Computed values

At the r2SCAN+rVV10 level, SiHCl3 adsorbed on fluorinated bixbyite Y2O3(111), with 3.1 bridging F per nm² (coverage 0.52 per nm², intact) (remark: at best metastable, as a reacted form is lower in r2SCAN+rVV10) shows a shortest bond from adsorbate Cl to surface Y of 2.81 Å, a shortest bond from adsorbate Si to surface O of 1.64 Å, a largest change in Si-Cl bond length on adsorption of 0.336 Å and a largest change in Si-H bond length on adsorption of -0.003 Å.